NaSbTe₂ (space group Amm2), P1 configuration, 50% heteroatomic pairs by Hartree-Fock (remark: doubtful: it includes the strain energy of another functional's geometry) → energy relative to the C2/c ordering 152.1 meV atom⁻¹
ordered Cs₀.₅Rb₀.₅O (space group Aem2), C2 configuration, 50% heteroatomic pairs by LDA → energy relative to the C2/c ordering 1.910 meV atom⁻¹
NiPd₃Au₃Al (space group C2) by r²SCAN → energy relative to the C2/c ordering -7.904 meV atom⁻¹
Pb3S2Te (space group C2/m), C2/m order by r²SCAN → energy relative to the C2/c ordering -8.862 meV atom⁻¹